DFT results

## ZnCd3S4 [P-43m]
MACE-MPA-0 (machine-learned potential) results
longitudinal speed of sound in a polycrystal: 4.167 km/s
transverse speed of sound in a polycrystal: 1.990 km/s
elastic Debye temperature: 229.1 K